Simulation summary

VASP (PBEsol) gives WSe2:Nb (N_Nb = 10^20.6 cm⁻³, T_growth = 1100 °C, anion share = 0.62) a base-10 logarithm of the hole concentration per cm³ of 20.60, an acceptor depth of 0.0789 eV, a log10 of the solid solubility limit in atoms/cm³ of 21.23 and a supersaturation Δμ of -0.445 eV.